Formula; Symmetry; Case; Functional; Result; experimental value
Bh-ordered CoPt; -; -; GGA-PBEsol; "lattice parameter a 2.680 Å; c-axis length 4.202 Å; ρ_calc 16.13 g/cm3; ⟨dNN⟩ 2.609 Å; smallest interatomic separation 2.609 Å"; CoPt (P4/mmm): density = 15.5 g/cm³
AlSc2InN4; I4/mmm; silicon substituting for nitrogen (next to 1 Al, 1 In and 4 Sc), 1 in 16; GGA-PBEsol; "lattice parameter a 4.516 Å; c-axis length 8.969 Å; mean distance between the dopant and its 6 nearest neighbours 2.422 Å; relative change in mean atomic volume 5.171 %"; -